Simulation summary

lanthanum aluminum sulfide (LaAlS3) [#167] was studied in PET-MAD-S 1.6 (machine-learned potential) (remark: doubtful: the cell and its end members may not have kept one structure), where its energy of mixing from La2S3 and Al2S3 in the R-3c structure equals -5.171 meV/atom.